At the r2SCAN meta-GGA level, orthorhombic TiTaSi4 (F222, No. 22) shows a lattice constant a of 4.783 Å, a lattice constant b of 8.292 Å and a lattice constant c of 8.589 Å.
At the PBE+D3(BJ) level, a two-dimensional crystal of monoclinic BiSbTe3 (C2/m, No. 12) (2 layers) shows an ionization energy of 4.79 eV.